First-principles data

| Formula | Case | Functional | Remark | Initial-state Zn 1s binding-energy shift (relative to its element's mean in the defect-free film) [eV] | Initial-state Zn 1s binding-energy shift (relative to the same atom without the defect) [eV] |
|---|---|---|---|---|---|
| amorphous gallium-zinc oxide (1:5 Ga:Zn) | Zn atom (bonded to 4 O; 3.71 Å from the defect) at an O vacancy holding two H (charge 0; as two H on metals; the missing O was bonded to 4 Zn; nearest metals Zn at 1.6 Å, Zn at 2.1 Å, Zn at 2.1 Å, Zn at 2.7 Å and Zn at 3.5 Å) | r²SCAN | not checked against measurements; a learned potential made the glass; includes a lasting rearrangement of the glass; with the core hole its sign may differ | -0.16 | 0.20 |
| amorphous indium-zinc oxide (1:3 In:Zn) | Zn atom (bonded to 4 O; 2.71 Å from the defect) at interstitial H (charge -1; as H on metal; nearest metals Zn at 1.5 Å, Zn at 1.8 Å, Zn at 2.1 Å, Zn at 2.7 Å and Zn at 3.1 Å) | r²SCAN | not checked against measurements; a learned potential made the glass; usually not the lowest form at this charge; without the cell's charged background, about 0.2 eV higher per unit of positive charge; with the core hole its sign may differ | -0.39 | 0.27 |
| amorphous gallium-zinc oxide (2:1 Ga:Zn) | Zn atom (bonded to 4 O; 3.00 Å from the defect) at an O vacancy holding one H (charge +1; as H on metal; the missing O was bonded to 2 Ga and 1 Zn; nearest metals Ga at 1.7 Å, Zn at 3.0 Å, Ga at 3.0 Å, Ga at 3.2 Å and Ga at 3.5 Å) | r²SCAN | not checked against measurements; a learned potential made the glass; includes a lasting rearrangement of the glass; without the cell's charged background, about 0.2 eV higher per unit of positive charge; with the core hole its sign may differ | 0.01 | 0.88 |
| amorphous gallium-zinc oxide (1:2 Ga:Zn) | Zn atom (with a share of the trapped electrons; neighbours O at 1.93, 2.02 and 2.17 Å; nearest metal Zn at 2.43 Å; 1.61 Å from the defect) at an O vacancy with one H 2.6 Å away (charge -1; as H on metal; the missing O was bonded to 4 Zn; the metals nearest to the vacant site are Zn at 1.5 Å, Zn at 1.6 Å, Zn at 1.8 Å, Zn at 2.1 Å and Zn at 3.5 Å) | r²SCAN | not checked against measurements; a learned potential made the glass; metals trap two of the electrons, and in HSE06 such forms are almost never as stable as charge +1; without the cell's charged background, about 0.2 eV higher per unit of positive charge; with the core hole its sign may differ | 0.56 | 0.65 |
| amorphous Ga-Zn oxide (Ga:Zn = 1:1) | Zn atom (bonded to 4 O; 3.93 Å from the defect) at an O vacancy holding one H (charge -1; as H on metal; the missing O was bonded to 2 Ga and 1 Zn; nearest metals Zn at 1.7 Å, Ga at 1.7 Å, Ga at 2.1 Å, Zn at 3.4 Å and Ga at 3.5 Å) | r²SCAN | not checked against measurements; a learned potential made the glass; metals trap two of the electrons; without the cell's charged background, about 0.2 eV higher per unit of positive charge; with the core hole its sign may differ | 0.03 | 0.03 |
| amorphous indium-zinc oxide (1:5 In:Zn) | Zn atom (bonded to 5 O; 2.64 Å from the defect) at interstitial H (charge +1; as a hydroxyl; nearest metals Zn at 2.4 Å, Zn at 2.5 Å, Zn at 2.5 Å, Zn at 2.6 Å and Zn at 2.6 Å) | r²SCAN | not checked against measurements; a learned potential made the glass; includes a lasting rearrangement of the glass; without the cell's charged background, about 0.2 eV higher per unit of positive charge; with the core hole its sign may differ | -0.41 | 0.02 |